Calculated properties

Compound, Symmetry, System, Method, Remark, Result
La6Cu3Zn10In2Ga9, P2, short dopant–dopant distance, HSE06, "doubtful: the average over energy may be far from the value at the Fermi level itself, and can even change the other way", DOS near E_F (about ±0.4 eV) 0.307 states/eV per atom
Au2InSn3, P-6m2, "Sn_In^× center, 36-atom host supercell", HSE06, -, DOS near E_F (about ±0.4 eV) 0.382 states/eV per atom
ScPt2Zn3, P6/mmm, "Zn_Pt^× center, 36-atom host supercell", r2SCAN+SOC, -, DOS near E_F (about ±0.4 eV) 0.464 states/eV per atom
Cu2GeS3, Imm2, "Sn_Ge center, substituted fraction x = 1/5", vdW-DF2, -, DOS near E_F (about ±0.4 eV) 0.139 states/eV per atom
B2 CoAl, Pm-3m, "In substituting for Al, 1 in 16", HSE06, -, DOS near E_F (about ±0.4 eV) 0.252 states/eV per atom
BaTi4S8, R-3m, "O_i^× center, 26-atom host supercell", HSE03, -, DOS near E_F (about ±0.4 eV) 0.384 states/eV per atom
LaNi3Si2, P63/mmc, -, PBEsol, -, DOS near E_F (about ±0.4 eV) 0.642 states/eV per atom
TiMoNi2Al4, Pmm2, "W substituting for Mo, 1 in 4", r2SCAN, -, DOS near E_F (about ±0.4 eV) 0.619 states/eV per atom
BaAlP2O8, P-3m1, "V_P^× center, 36-atom host supercell", PBEsol, doubtful: the cell isn't fully relaxed, DOS near E_F (about ±0.4 eV) 0.483 states/eV per atom
Cu7Al, Fm-3m, "Pb substituting for Al, 1 in 4", HSE06, -, DOS near E_F (about ±0.4 eV) 0.214 states/eV per atom
Hf2ZrNbS8, Pm, "S_i^× center, 24-atom host supercell", r2SCAN, -, DOS near E_F (about ±0.4 eV) 0.142 states/eV per atom
Sc4ZrPd5, P4/mmm, -, r2SCAN+SOC, -, DOS near E_F (about ±0.4 eV) 0.733 states/eV per atom
ordered TaSe2.25S0.75, Pm, -, OFR2, -, DOS near E_F (about ±0.4 eV) 0.209 states/eV per atom
Ba5In2Sn, Fmmm, "Si substituting for Sn, 1 in 4", HSE06, -, DOS near E_F (about ±0.4 eV) 0.828 states/eV per atom
orthorhombic MnAl6, -, "Au_Al center (site 1 of 3), substituted fraction x = 1/24", WC, -, DOS near E_F (about ±0.4 eV) 0.422 states/eV per atom
BaTaRuAs2, I-4m2, "Sn_As center, substituted fraction x = 1/10", r2SCAN, -, DOS near E_F (about ±0.4 eV) 0.467 states/eV per atom
Pd3Au4AgSn8, P-3m1, "Ag_Au^× center (next to 2 Pd and 6 Sn), 48-atom host supercell", PBEsol, -, DOS near E_F (about ±0.4 eV) 0.368 states/eV per atom
BaSbAs, P3m1, "Si_As center, substituted fraction x = 1/9", HSE06, -, DOS near E_F (about ±0.4 eV) 0.280 states/eV per atom
L21 NbCo2Al, -, "Mg_Co center, doped with 25% magnesium", PBEsol, -, DOS near E_F (about ±0.4 eV) 0.639 states/eV per atom; DOS spin polarization near E_F -15.42 %; net μ_spin per cell 1.668 μ_B; highest spin moment of any atom 0.978 μ_B
CdAg5Al10, Imm2, middle impurity pair, HSE06, doubtful, DOS near E_F (about ±0.4 eV) 0.323 states/eV per atom
Mg2AuZn3, Fmmm, -, HISS, -, DOS near E_F (about ±0.4 eV) 0.232 states/eV per atom
Ca2Cu6P5, I4/mmm, "V_P^× center (site 3 of 3), 26-atom host supercell", r2SCAN, -, DOS near E_F (about ±0.4 eV) 0.212 states/eV per atom
Ba6PtNi, P-31c, "Co substituting for Pt, 1 in 4", r2SCAN+rVV10, -, DOS near E_F (about ±0.4 eV) 0.862 states/eV per atom
V6AuSi, Pm-3, -, r2SCAN, -, DOS near E_F (about ±0.4 eV) 1.018 states/eV per atom; DOS spin polarization near E_F -1.16 %; highest spin moment of any atom 0.420 μ_B
SrPtGa3, I4mm, -, HSE06, -, DOS near E_F (about ±0.4 eV) 0.363 states/eV per atom
Mn10FeNiCo8, I4/mmm, -, r2SCAN, doubtful, DOS near E_F (about ±0.4 eV) 0.660 states/eV per atom; DOS spin polarization near E_F 70.28 %; highest spin moment of any atom 3.317 μ_B; enthalpy of mixing ΔH_mix from the P4/mmm end members Mn5FeCo4 and Mn5NiCo4 3.879 meV per atom
Fe13In3, Amm2, -, BEEF-vdW, -, DOS near E_F (about ±0.4 eV) 0.734 states/eV per atom; DOS spin polarization near E_F -40.36 %; highest spin moment of any atom 2.636 μ_B
CoSbTe, P21/c, -, r2SCAN, "doubtful: the average over energy may be far from the value at the Fermi level itself, and can even change the other way", DOS near E_F (about ±0.4 eV) 0.289 states/eV per atom
V2WGe6, C222, -, HSE06, -, DOS near E_F (about ±0.4 eV) 0.308 states/eV per atom
AuAg2In, P4/mmm, "Hg_In center, substituted fraction x = 1/8", PBEsol, -, DOS near E_F (about ±0.4 eV) 0.309 states/eV per atom
MgHfNi4, F-43m, "Ni_Mg^× center, 24-atom host supercell", TPSS, -, DOS near E_F (about ±0.4 eV) 0.767 states/eV per atom
W2V2S5Te3, P3m1, "neutral W vacancy (next to 6 Te), 36-atom cell", HSE06, -, DOS near E_F (about ±0.4 eV) 0.200 states/eV per atom; DOS spin polarization near E_F 20.18 %; net μ_spin per cell 6.255 μ_B; highest spin moment of any atom 1.299 μ_B